Relaxed structures from a DFT study of a Ga vacancy near the interface of HfO2 on GaN(0001)

They can include metastable forms and reference structures, such as a clean host or a free molecule. Learned potentials proposed many of the starting structures, and made any amorphous part.

A periodic cell (Ga149H8Hf72N150O146, charge +1), relaxed in HSE06:
525
Lattice="11.037 11.47 0 -11.92 11.47 0 0.3635 -0.1144 23.3649" pbc="T T T"
N -2.532 2.623 0.117
N -6.595 6.406 0.115
N -1.232 7.878 0.079
N -10.488 10.28 0.102
N 1.002 10.293 0.085
N -5.198 11.921 0.096
N 6.275 11.91 0.087
N -2.968 14.091 0.094
N -6.168 14.915 0.103
N 5.331 14.862 0.095
N 2.126 15.466 0.13
N -1.663 19.357 0.07
N 0.587 1.645 0.205
N 2.567 4.003 0.209
Ga 1.169 5.369 0.209
N 4.869 6.455 0.182
N 1.921 7.128 0.182
N -4.482 8.656 0.206
N 7.01 8.666 0.192
N -7.315 9.37 0.203
N 0.118 13.066 0.204
N -0.939 16.204 0.157
N 1.395 18.515 0.156
N -0.606 4.741 0.27
N -3.498 5.658 0.288
N 4.173 9.36 0.294
N -2.144 10.942 0.331
N 9.34 10.957 0.322
N -8.269 12.491 0.342
N -3.909 17.129 0.261
N 3.232 12.458 0.4
Ga 4.349 4.638 0.734
Ga 0.564 8.459 0.729
Ga -2.655 9.094 0.73
Ga -8.681 10.623 0.743
Ga 3.931 16.057 0.729
Ga 0.106 19.92 0.692
Ga -3.082 20.568 0.705
Ga -3.942 3.805 0.798
Ga -5.645 10.097 0.841
Ga 2.787 10.609 0.787
Ga -3.428 12.333 0.802
Ga 8.039 12.334 0.785
Ga -1.184 14.395 0.843
Ga -4.379 15.287 0.774
Ga 0.819 16.748 0.812
Ga -2.081 17.601 0.815
Ga -0.757 2.928 0.851
Ga -1.695 6.161 0.863
Ga 6.65 6.891 0.942
Ga -7.921 7.638 0.888
Ga 5.86 10.109 0.863
Ga -6.535 13.143 0.852
Ga 4.951 13.113 0.888
Ga -9.674 13.714 0.937
Ga 1.804 13.679 0.906
Ga -4.867 6.885 0.955
Ga -11.804 11.424 0.976
Ga -0.329 11.383 1.017
Ga 3.576 7.642 1.073
N 0.415 8.463 2.642
N 4.439 4.67 2.744
N -2.624 9.152 2.726
N -8.752 10.689 2.743
N -4.335 15.312 2.748
N 3.998 16.058 2.725
N 0.073 19.883 2.699
N -3.02 20.627 2.71
N -0.8 3.014 2.826
N -3.91 3.832 2.773
N -1.745 6.138 2.812
N 6.683 6.886 2.842
N -7.907 7.641 2.814
N -5.667 10.007 2.794
N 5.853 9.99 2.805
N 2.743 10.624 2.773
N 8.027 12.241 2.754
N -3.451 12.253 2.759
N 4.938 13.016 2.817
N -6.551 13.061 2.794
N 1.832 13.724 2.84
N -1.238 14.488 2.801
N 0.916 16.798 2.769
N -2.139 17.59 2.772
N -4.84 6.884 2.855
N -11.846 11.446 2.877
N -0.365 11.428 2.904
N -9.652 13.749 2.868
N 1.301 5.58 2.995
N 1.746 6.607 3.146
Ga 4.853 6.496 3.395
Ga -1.235 7.939 3.397
Ga -4.36 8.695 3.416
Ga 7.158 8.687 3.412
Ga -7.426 9.434 3.398
Ga 4.089 9.374 3.382
Ga 0.982 10.079 3.435
Ga -10.499 10.155 3.418
Ga -2.163 10.92 3.413
Ga 9.317 10.926 3.409
Ga -5.21 11.772 3.422
Ga 6.27 11.755 3.443
Ga -8.291 12.436 3.419
Ga 3.167 12.429 3.413
Ga -3.012 14.023 3.414
Ga 8.429 13.998 3.428
Ga 5.342 14.813 3.405
Ga -6.091 14.852 3.399
Ga 2.252 15.53 3.406
Ga -0.837 16.287 3.414
Ga -3.894 17.084 3.431
Ga 4.427 17.819 3.433
Ga 1.352 18.589 3.393
Ga -1.69 19.38 3.377
Ga 0.5 1.756 3.504
Ga 2.904 3.92 3.531
Ga -0.642 4.772 3.507
Ga -3.514 5.618 3.453
Ga 0.065 13.221 3.473
N 4.902 6.392 5.348
N 4.052 9.391 5.339
N -6.12 14.807 5.349
N -1.703 19.367 5.348
N 0.499 1.769 5.429
N 2.707 4.066 5.402
N -0.396 4.822 5.401
N -3.472 5.603 5.396
N -1.268 7.899 5.367
N -4.353 8.662 5.37
N 7.141 8.661 5.365
N -7.434 9.416 5.354
N 0.952 10.158 5.387
N -2.156 10.937 5.367
N 9.328 10.936 5.364
N -5.221 11.73 5.364
N 6.263 11.713 5.379
N -8.316 12.471 5.363
N 3.162 12.455 5.36
N 0.054 13.238 5.409
N -3.024 14.013 5.374
N 8.457 14.003 5.386
N 5.361 14.784 5.356
N 2.263 15.537 5.362
N -0.832 16.298 5.375
N -3.91 17.078 5.379
N 4.464 17.831 5.375
N 1.37 18.59 5.356
N 0.513 21.64 5.372
N 1.82 7.108 5.524
Ga 2.274 2.26 6.022
Ga 4.493 4.619 6.008
Ga 1.378 5.376 6.048
Ga -1.709 6.14 6.037
Ga -4.809 6.887 6.011
Ga 6.674 6.889 6.001
Ga 3.548 7.631 6.021
Ga 0.516 8.365 6.013
Ga -2.586 9.161 6.023
Ga 8.895 9.158 6.023
Ga -5.672 9.936 5.993
Ga 5.806 9.919 5.997
Ga -8.756 10.679 5.995
Ga 2.719 10.662 5.985
Ga -0.379 11.434 5.992
Ga 11.092 11.435 6.005
Ga -3.454 12.219 6.008
Ga 8.019 12.209 6.023
Ga -6.543 13.002 5.972
Ga 4.926 12.983 5.972
Ga 1.835 13.737 5.979
Ga -1.259 14.52 6.032
Ga -4.341 15.292 6
Ga 7.126 15.282 6.005
Ga 4.029 16.048 5.989
Ga 0.934 16.807 6.001
Ga -2.141 17.587 6.008
Ga 3.137 19.107 5.991
Ga 0.053 19.858 6.009
Ga -0.825 3.039 6.067
N 2.283 2.269 7.95
N 4.489 4.586 7.943
N -5.678 9.919 7.94
N 5.803 9.913 7.948
N -8.762 10.68 7.938
N 2.722 10.672 7.939
N -0.382 11.458 7.948
N -6.534 12.978 7.908
N 4.942 12.964 7.91
N 1.838 13.739 7.922
N 4.046 16.044 7.929
N -0.812 3.046 8.025
N 1.373 5.312 8.016
N -1.703 6.106 7.991
N -4.805 6.879 7.967
N 6.674 6.878 7.965
N 3.598 7.634 8.001
N 0.473 8.393 8.003
N -2.591 9.162 7.981
N 8.89 9.16 7.98
N 11.093 11.455 7.952
N -3.451 12.203 7.961
N 8.025 12.194 7.971
N -1.251 14.523 8.004
N -4.337 15.278 7.95
N 7.143 15.27 7.951
N 0.936 16.806 7.967
N -2.147 17.579 7.97
N 3.135 19.1 7.95
N 0.043 19.856 7.965
Ga -8.291 12.468 8.537
Ga 3.174 12.466 8.528
Ga 5.362 14.745 8.526
Ga -6.113 14.755 8.541
Ga 2.284 15.518 8.532
Ga 0.531 1.747 8.605
Ga 2.731 4.053 8.568
Ga -3.48 5.598 8.583
Ga 4.91 6.367 8.62
Ga 1.818 7.127 8.591
Ga -4.354 8.668 8.625
Ga 7.122 8.664 8.637
Ga -7.434 9.41 8.581
Ga 4.047 9.413 8.61
Ga 0.94 10.183 8.563
Ga -2.121 10.932 8.63
Ga 9.351 10.928 8.641
Ga -5.224 11.692 8.571
Ga 6.246 11.684 8.584
Ga 0.09 13.222 8.586
Ga -3.028 13.982 8.579
Ga 8.443 13.973 8.59
Ga -0.829 16.321 8.629
Ga -3.919 17.075 8.584
Ga 4.461 17.828 8.583
Ga 1.376 18.593 8.591
Ga -1.726 19.355 8.638
Ga 0.499 21.652 8.554
Ga -0.387 4.849 8.661
Ga -1.283 7.895 8.654
N 5.373 14.722 10.447
N 2.769 4.032 10.502
N -3.501 5.582 10.529
N -7.448 9.41 10.533
N 0.938 10.2 10.502
N -5.212 11.667 10.512
N 6.257 11.667 10.53
N -8.265 12.469 10.457
N 3.197 12.479 10.454
N -6.106 14.726 10.469
N 2.32 15.506 10.466
N -3.943 17.061 10.536
N 4.437 17.824 10.546
N 0.494 21.661 10.485
N 0.566 1.755 10.574
N 4.883 6.35 10.586
N 1.8 7.115 10.598
N -1.293 7.882 10.614
N -4.363 8.673 10.576
N 7.112 8.673 10.595
N 4.033 9.421 10.568
N -2.096 10.935 10.594
N 9.377 10.932 10.603
N 0.122 13.236 10.563
N 8.449 13.947 10.558
N -3.029 13.959 10.552
N -0.822 16.328 10.639
N 1.355 18.585 10.572
N -1.734 19.35 10.595
N -0.373 4.852 10.667
Ga 7.104 15.25 11.045
Ga 2.377 2.255 11.117
Ga -0.806 3.023 11.067
Ga 4.525 4.525 11.144
Ga 1.474 5.283 11.146
Ga -4.811 6.89 11.128
Ga 0.473 8.448 11.118
Ga -8.771 10.707 11.059
Ga 2.705 10.721 11.082
Ga -3.471 12.14 11.147
Ga -6.51 12.953 11.146
Ga 4.95 12.961 11.145
Ga 1.926 13.74 11.113
Ga -1.245 14.5 11.062
Ga -4.371 15.259 11.053
Ga 4.083 15.997 11.094
Ga 1.021 16.746 11.106
Ga 0.026 19.913 11.102
Ga 6.668 6.891 11.164
Ga 3.564 7.657 11.197
Ga -5.706 9.935 11.241
Ga -0.339 11.45 11.245
Ga 11.139 11.436 11.245
Ga 7.997 12.131 11.166
Ga 3.122 19.12 11.17
Ga -1.778 6.12 11.29
Ga -2.602 9.162 11.334
Ga 8.878 9.155 11.338
Ga 5.772 9.94 11.282
Ga -2.218 17.593 11.292
O -8.981 11.001 12.842
O -0.885 2.763 12.913
H 8.859 9.246 12.894
H -2.648 9.267 12.89
O 2.497 11.037 12.864
O -6.497 12.701 12.949
O 4.915 12.747 12.944
O -1.319 14.265 12.916
O 7.066 15.126 12.912
O -4.407 15.158 12.926
O 4.357 15.685 12.917
O 1.597 16.722 12.918
O 2.085 5.28 12.964
O -5.067 6.879 12.969
O 6.405 6.872 13.012
O 0.646 8.629 12.998
O -9.404 13.797 13
O 2.052 13.877 13.014
O -7.127 15.683 12.974
O 0.188 20.081 12.974
O -2.223 6.229 13.059
O 3.403 7.866 13.093
O -5.835 9.911 13.1
O 5.667 9.912 13.149
O -11.582 11.515 13.12
O -0.11 11.555 13.122
O -3.592 12.084 13.068
O 7.863 12.057 13.095
O -2.652 17.722 13.069
O 2.948 19.316 13.056
Hf 0.697 1.906 13.943
Hf 1.548 7.055 13.906
Hf -3.101 13.942 13.883
Hf 8.37 13.923 13.883
Hf 1.087 18.496 13.867
Hf 0.254 13.397 13.975
Hf -5.048 5.082 14.07
Hf -6.337 8.015 14.15
Hf -7.971 12.253 14.114
Hf -5.495 16.552 14.109
Hf 5.14 8.029 14.206
Hf 3.487 12.29 14.157
Hf -10.248 10.169 14.315
Hf 1.228 10.206 14.333
Hf 2.888 15.791 14.289
Hf 3.344 4.35 14.375
O 4.704 6.03 14.647
Hf -4.603 11.071 14.561
Hf 6.901 11.062 14.634
O 4.261 17.481 14.59
O -0.033 5.99 14.688
O -0.485 17.45 14.684
O -2.484 4.08 15.022
Hf -2.051 6.18 14.988
O -4.672 9.011 14.957
O 6.822 8.991 15.014
O -2.923 15.565 15.047
Hf -2.492 17.664 15.004
O 1.452 3.428 15.094
O -8.389 10.433 15.128
O 1.444 12.278 15.145
O 3.095 10.447 15.16
O -10.026 12.288 15.166
O 1.033 14.866 15.217
O -0.994 1.806 15.356
O -1.466 13.307 15.36
O -7.904 13.946 15.385
O 3.537 14.004 15.428
O 1.978 17.349 15.383
O 1.011 19.75 15.435
O 2.413 5.939 15.458
O -4.049 6.289 15.542
O 1.429 8.297 15.495
O -6.332 11.794 15.546
O 5.146 11.858 15.531
O -4.199 13.176 15.471
O 7.336 13.171 15.521
O -4.488 17.728 15.585
O -0.167 10.171 15.784
O -5.942 15.545 15.818
O 5.606 15.542 15.761
O -0.545 21.652 15.823
O -2.963 10.741 15.875
O 8.569 10.721 15.897
O -7.175 8.337 16.073
O 4.267 8.365 16.14
O -1.789 7.94 16.2
O -2.218 19.419 16.237
Hf 0.695 4.919 16.302
Hf 0.257 16.425 16.326
Hf -3.649 8.848 16.635
Hf 7.849 8.865 16.696
Hf -1.214 11.652 16.67
Hf 10.296 11.655 16.693
Hf -5.865 13.646 16.688
Hf 5.576 13.688 16.694
O -1.54 5.265 16.829
Hf -7.296 10.308 16.829
Hf 4.205 10.396 16.844
Hf -2.123 3.112 16.869
Hf -9.357 13.556 16.886
Hf -2.527 14.621 16.889
O -1.938 16.762 16.862
Hf 2.095 13.688 17.006
Hf 2.55 18.549 16.969
Hf 2.987 7.102 17.06
Hf -0.012 8.571 17.143
O 6.237 10.175 17.146
O 2.485 4.181 17.191
O -5.269 10.078 17.179
Hf -0.414 20.039 17.159
O 4.218 17.299 17.297
Hf -4.795 5.445 17.401
O 4.599 5.837 17.368
O 1.976 15.816 17.376
Hf -5.285 16.91 17.427
O 0.394 18.098 17.417
O 0.724 6.546 17.516
O 0.399 12.72 17.54
O 0.891 1.252 17.627
O -0.153 3.625 17.602
O -4.36 14.908 17.554
O 7.096 14.902 17.578
O -8.383 11.881 17.66
O 3.107 11.989 17.677
O -0.561 15.137 17.676
O 1.727 20.38 17.804
O -4.532 7.477 17.881
O 6.871 7.488 17.903
O 2.032 8.84 17.917
O -2.1 12.925 18.029
O 9.379 12.912 18.034
O -7.597 14.115 18.136
O 3.992 14.307 18.07
O -0.797 10.207 18.178
O -1.298 21.652 18.194
O -5.735 12.379 18.351
O 5.637 12.384 18.356
O -3.229 9.554 18.646
O 8.164 9.568 18.689
Hf 3.76 4.541 18.778
Hf -1.146 5.607 18.81
O -3.097 5.754 18.828
O 4.394 9.822 18.833
Hf 3.389 16.196 18.802
O -7.072 10.008 18.91
Hf -1.591 17.053 18.884
O -3.546 17.271 18.861
O 2.657 18.199 19.05
O -1.11 7.631 19.088
O -1.29 19.058 19.091
Hf 0.057 2.338 19.225
O 2.981 6.508 19.164
Hf -5.028 10.54 19.158
Hf 6.341 10.575 19.18
Hf -0.378 13.736 19.202
O -6.1 16.163 19.206
O 5.424 16.319 19.244
O 1.761 14.165 19.354
O 1.955 3.289 19.47
Hf -7.524 12.372 19.582
Hf 3.837 12.662 19.611
O -1.419 3.733 19.657
Hf -3.517 7.579 19.692
Hf -8.582 8.876 19.686
O -1.864 15.157 19.685
Hf 2.759 9.11 19.758
Hf -4.141 19.05 19.76
Hf -1.779 10.45 19.94
Hf 9.63 10.488 19.934
O -0.073 0.587 20.3
O 2.303 10.906 20.282
O -5.009 8.875 20.39
O -9.129 10.652 20.364
O -3.51 11.602 20.413
O 7.888 11.635 20.432
O -0.56 12.064 20.351
O 6.411 8.945 20.491
O 5.226 11.545 20.739
O -6.372 13.861 20.734
O 5.083 13.993 20.692
O 1.363 7.865 20.757
O -6.115 11.439 20.774
O 0.947 16.626 20.782
O 0.968 19.399 20.869
O -2.859 20.151 20.91
O 3.871 4.649 20.951
O -1.385 5.897 21.047
O -2.399 8.74 21.002
O 3.48 16.193 20.966
O -7.432 7.91 21.108
O 3.966 8.144 21.135
O -9.022 12.936 21.134
Hf -5.776 15.767 21.119
Hf 5.716 15.891 21.148
O -1.859 17.354 21.076
O -4.554 6.455 21.19
O -0.238 9.861 21.198
O -5.18 17.911 21.172
Hf -1.047 19.278 21.236
O -0.784 21.332 21.223
O 0.158 2.884 21.337
Hf 2.796 6.496 21.258
Hf -0.606 7.818 21.305
O -0.207 14.341 21.297
O -3.99 14.844 21.283
O 7.48 14.867 21.284
O 2.511 12.986 21.428
Hf 2.14 3.314 21.494
Hf -4.772 12.757 21.49
Hf 6.614 12.807 21.491
Hf 1.73 14.849 21.456
Hf 2.227 17.928 21.472
O 1.34 5.228 21.579
Hf -10.482 11.375 21.57
Hf -1.522 3.938 21.692
Hf 0.965 11.507 21.667
Hf -1.907 15.382 21.704
Hf -5.659 8.023 22.05
Hf 5.724 8.069 22.136
H -3.652 17.236 22.635
H -3.242 5.787 22.665
H -1.683 10.835 22.686
H 9.805 10.853 22.677
H 3.534 12.445 22.748
H -7.947 12.485 22.692
